Simulation summary

Q: What does r2SCAN give for HfP₃Rh₆Si in P6̄?
A: The D(E_F) is 0.30 per eV per atom.

Q: What does HSE06 give for Br₈Cd₃Cs₂ in C2/m?
A: The calculated bandgap energy is 4.14 eV.

Q: What does r²SCAN+rVV10 give for C₈H₁₈BrLiN₂O₄ in Fdd2?
A: The V/N is 9.4 A^3/atom.

Task: estimate the r2SCAN result for Zr2GaSi in P21/m.
Answer: CIELAB lightness L* 75, CIELAB red-green coordinate a* -1, CIELAB b* (+ yellow, − blue) 2 and C* value in CIELAB color space 2

Task: estimate the r2SCAN result for Ca5In in P4/mmm.
Answer: CIELAB lightness L* 87, CIELAB red-green coordinate a* -3, CIELAB b* (+ yellow, − blue) 19 and C* value in CIELAB color space 19

Task: estimate the r2SCAN result for Ca₃O₄Zn in P4/mmm.
Answer: splitting of the top two valence bands 0.02 eV

Task: estimate the r2SCAN result for Sc₂SiZn in P2₁/m.
Answer: principal EFG component V_zz at the Zn site 1.65 ×10²¹ V/m², EFG asymmetry parameter η at the Zn site 0.43, Zn NQCC (absolute value) 4.88 MHz, Zn NQR frequency ν_NQR (highest line) 1.42 MHz, principal EFG component V_zz at the Si site -0.37 ×10²¹ V/m² and EFG asymmetry parameter η at the Si site 0.46

Q: What does r2SCAN give for Ca8Au2N3 in C2/m?
A: The optical reflectivity R at 450 nm is 28 %, the optical reflectivity R at 550 nm is 18 %, the optical reflectivity R at 633 nm is 15 % and the optical reflectivity R at 650 nm is 13 %.

Q: What does r2SCAN give for Ti2Pd2In in P42/mnm?
A: The mean atoms-in-molecules (AIM) basin volume for Ti is 10.7 Å³, the mean atoms-in-molecules (AIM) basin volume for Pd is 21.0 Å³ and the mean atoms-in-molecules (AIM) basin volume for In is 21.3 Å³.

Q: What does r2SCAN give for CuGaNiPt in F4̄3m?
A: The D(E_F) is 0.52 per eV per atom.

Q: What does r²SCAN+rVV10 give for Ca₃LuSb₃ in Cc?
A: The normalized first moment of the occupied Sb 5p projected density of states about the VBM is -2.11 eV.

Q: What does r2SCAN give for Au₃Ba₈Ir in C222?
A: The average Bader charge of Ba is 0.86 e, the average Bader charge of Ir is -2.06 e and the average Bader charge of Au is -1.60 e.

Q: What does r²SCAN+U give for BaCu₄O₁₇P₄V in P42₁2?
A: The E_f is -2.19 eV per atom.

Q: What does r²SCAN+rVV10 give for K2Pa2NpSe6 in C2/m?
A: The mean atoms-in-molecules (AIM) basin volume for K is 22.2 Å³, the mean atoms-in-molecules (AIM) basin volume for Pa is 22.4 Å³, the mean atoms-in-molecules (AIM) basin volume for Np is 22.3 Å³ and the mean atoms-in-molecules (AIM) basin volume for Se is 39.4 Å³.

Task: estimate the r2SCAN result for V6IrPt in Pm-3.
Answer: rigidity modulus 121 GPa, modulus of elasticity in tension 311 GPa, negative ratio of transverse to axial strain 0.29, ρ_calc 10.6 g cm⁻³, incompressibility K 246 GPa and universal anisotropy 0.24

Task: estimate the r²SCAN+rVV10 result for Na₃Nd₂Se₆Tb in C2/m.
Answer: E_f -1.97 eV per atom